Simulation summary

RaThN₂ (No. 194) / r2SCAN / mean Bader basin volume (Ra) 27.8 Å³ / mean Bader basin volume (Th) 19.7 Å³ / mean Bader basin volume (N) 17.2 Å³
η-carbide Mo₃Ni₃C / r2SCAN / states at the Fermi level 1.10 per eV per atom
La₂CuCoO₆ (No. 14) / r²SCAN+U / magnetisation 0.20 T
Rb2TlPaI8 (P-1) / r²SCAN+rVV10 / nearest neighbours (Pa–I) 2.93 Å / nearest neighbours (Tl–I) 3.33 Å / nearest neighbours (Rb–I) 3.50 Å
La₇Ru₂Ga₂ (No. 44) / r2SCAN / volume 28.9 Å³ per atom
C2H3KN4O4 (P21/c) / r²SCAN+rVV10 shifted to the HSE06 gap / refractive index at long wavelengths 1.82 / electronic permittivity 3.31 / refractive index at 589 nm 1.91 / birefringence at long wavelengths 0.165 / birefringence at 589 nm 0.229 / Abbe number 10
LaZn₂InAl (No. 119) / r2SCAN / shear modulus 49.8 GPa / Young's modulus 122 GPa / Poisson ratio 0.23 / density 6.46 g/cm³ / hydrostatic bulk modulus 75.1 GPa / universal anisotropy index 0.33
Sc₃AgC (No. 221) / r2SCAN / electrons per atom (filled shells, Sc 3d) 1.8 / band centre from the Fermi level (filled shells, Sc 3d) -1.75 eV / electrons per atom (filled shells, Ag 4d) 9.7 / band centre from the Fermi level (filled shells, Ag 4d) -4.73 eV / electrons per atom (filled shells, C 2p) 3.6 / band centre from the Fermi level (filled shells, C 2p) -2.44 eV
RbAsP2O8 (P-3) / r2SCAN / volume 13.7 Å³ per atom
YbOsB2 (Pnma), 189Os Mössbauer spectrum / r2SCAN / isomer shift against a source of ¹⁸⁹Ir (Os) -0.21 mm/s
Ba₃Ce₂UN₆ (No. 12) / r2SCAN / magnetisation 0.068 T / spin polarisation at Fermi level 40 %
CaSnIrO₆ (No. 163) / r2SCAN / mean Bader basin volume (Ca) 12.4 Å³ / mean Bader basin volume (Sn) 10.2 Å³ / mean Bader basin volume (Ir) 10.6 Å³ / mean Bader basin volume (O) 14.4 Å³
MnH₂I₅ (No. 1) / HSE06 / sizes of the largest moments within atomic spheres (Mn) 4.48 μB / sizes of the largest moments within atomic spheres (I) 0.22 μB
Li₄NiSi₂O₇ (No. 1) / HSE06 / calculated band gap 4.71 eV
AgCrGeS₃ (No. 63) / r2SCAN / electrons per atom (filled shells, Ag 4d) 9.8 / band centre from the valence band top (filled shells, Ag 4d) -3.99 eV / electrons per atom (filled shells, Cr 3d) 4.7 / band centre from the valence band top (filled shells, Cr 3d) -2.37 eV / electrons per atom (filled shells, Ge 4s) 1.7 / band centre from the valence band top (filled shells, Ge 4s) -7.44 eV
HfRh₈ (No. 139) / r2SCAN / reflectance (450 nm) 64 % / reflectance (550 nm) 70 % / reflectance (633 nm) 75 % / reflectance (650 nm) 76 %
K₂Pb₂Ti₂O₇ (No. 147) / r2SCAN / electron mass (in the ab plane) 0.68 m_e / electron mass (along c) 0.85 m_e
La2FeSnO6 (R-3) / r²SCAN+U / electron density of states mass 0.70 m_e / effective density of conduction states at 300 K 1.5e+19 per cm³ / distance to the next conduction band of its spin 0.11 eV / hole mass 13 m_e / hole density of states mass 8.5 m_e / effective density of valence states at 300 K 6.2e+20 per cm³
V5Rh6Si (Immm) / r2SCAN / net moment 0.00 μB per atom
KCrF₃ (No. 123) / r²SCAN+U / energy of formation -2.84 eV per atom
Ta₃V₂W₄ (No. 164) / r2SCAN / states at Fermi level with spin-orbit coupling 0.88 per eV per atom / cohesive energy with spin-orbit coupling 6.94 eV/atom
BaAgScS3 (Cmcm) / r2SCAN / band centre from the valence band top (filled shells, S 3p) -2.51 eV
Y₆SbP₂Se₃ (No. 12) / r2SCAN / nearest neighbours (Y–P) 2.78 Å / nearest neighbours (Y–Se) 2.86 Å / nearest neighbours (Y–Sb) 2.97 Å
MnTi₄N₅ (No. 87) / r2SCAN / states at the Fermi level per eV per atom of its element (Mn 3d) 0.46 / states at the Fermi level per eV per atom of its element (Ti 3d) 0.65 / states at the Fermi level per eV per atom of its element (N 2p) 0.11
Ho2ReB6 (Pbam) / r2SCAN / colour CIELAB (L*) 70 / colour CIELAB (a*) -1 / colour CIELAB (b*) -1 / colour CIELAB (C*) 1
VCoNiGa (No. 119) / r2SCAN / volume 12.0 Å³ per atom
PtSeCl (No. 131) / r2SCAN / permittivity at 633 nm (ε1) 2.5 / permittivity at 633 nm (ε2) 0.58
Ba₃FeSn₂O₉ (No. 164) / r²SCAN+U / states at the Fermi level per eV per atom of its element (Ba 5d) 0.002 / states at the Fermi level per eV per atom of its element (Fe 3d) 0.17 / states at the Fermi level per eV per atom of its element (Sn 5s) 0.004 / states at the Fermi level per eV per atom of its element (Sn 5p) 0.009 / states at the Fermi level per eV per atom of its element (O 2p) 0.11
LiTl₂CuSe₂ (No. 72) / r²SCAN+rVV10 shifted to the HSE06 gap / refractive index at long wavelengths 3.20 / electronic permittivity 10.3 / refractive index at 589 nm 4.17 / birefringence at long wavelengths 0.205 / birefringence at 589 nm 0.492 / onset of direct absorption at 1 per μm 1.55 eV
MgHgTe₂ (No. 15) / r²SCAN+rVV10 / electron density of states mass 1.2 m_e / effective density of conduction states at 300 K 3.2e+19 per cm³ / distance to the next conduction band 0.04 eV / hole mass 0.71 m_e / hole density of states mass 1.5 m_e / effective density of valence states at 300 K 4.5e+19 per cm³
Ti₅Al₂Sn (No. 140) / r2SCAN / electrons per atom (filled shells, Ti 3d) 2.9 / band centre from the Fermi level (filled shells, Ti 3d) -1.33 eV / electrons per atom (filled shells, Al 3p) 2.5 / band centre from the Fermi level (filled shells, Al 3p) -2.38 eV / electrons per atom (filled shells, Sn 5s) 1.4 / band centre from the Fermi level (filled shells, Sn 5s) -8.22 eV
CaYZnAl (No. 99) / r2SCAN / interband ε2 (3 eV) 13 / interband ε2 (5 eV) 4.1